formula & symmetry & case & functional & remark & total magnetic moment per atom [μB/atom] \\
\hline
hafnium vanadium platinum sulfide (HfV2PtS8) & #12 & - & MVS & - & 0.17 \\
MnPt (platinum manganese) & #51 & - & PBEsol+SOC & - & 0.00 \\
ScCoMnGe2 & F222 & - & HSE06 & - & 1.10 \\
scandium iron sulfide (Sc5FeS6) & #162 & - & rev-vdW-DF2 & not the ground state & 0.17 \\
TaRhAuMn & I-4m2 & on the lattice of TaRhNiMn & optB88-vdW & - & 0.00 \\
VO2 (vanadium dioxide) & #58 & on the lattice of MnO2 & r2SCAN & - & 0.33 \\
wurtzite manganese monoxide & - & - & PBEsol & not the ground state & 2.50 \\
Y-Co-Pd compound Y3Co2Pd & #123 & - & PBEsol & - & 0.16 \\
NdCuSi & P63/mmc & - & PBEsol & - & 1.07 \\
Co-Pd-Ni compound CoPdNi4 & #156 & +2.4% uniaxial strain along [11-20] & r2SCAN+rVV10 & - & 0.86 \\
silver manganese oxide (AgMnO2) & #13 & on the lattice of NaMnO2 & HSE06 & - & 0.00 \\
HfAl2Mn3 & P4/mmm & - & AM05 & - & 1.23 \\